First-principles data

Li₃B₅O₈(OH)₂ in P4₁2₁2, tetragonal / r2SCAN meta-GGA / B_0 77 GPa